Calculations on a C atom (in C5HF6O2; bonded to O and 2 C; one of 2 alike) of reacted hexafluoroacetylacetone (enol) (split into C5HF6O2 (on Hf) and H (on O)) on bare m-HfO₂(1̄11) surface (adsorbed at a surface density of 0.76 × 10¹⁴ per cm²) with r2SCAN ΔSCF on r2SCAN+rVV10 geometries (remark: not checked against measurements; other products may be lower) yield an initial-state part of the C 1s shift (relative to C bonded to O and 2 C in gaseous Hhfac, a mean over 2 such atoms) of 0.08 eV.

Calculations on NbN (space group Fm-3m) (under a constant hydrostatic pressure of 4 GPa) with DFT-r2SCAN (remark: in r2SCAN the structure is unstable, or nearly so, even before it's strained) yield a lattice constant a of 4.393 Å. Experimentally, NbN (cubic, Fm-3m) at ambient pressure has a = 4.39 Å (298 K).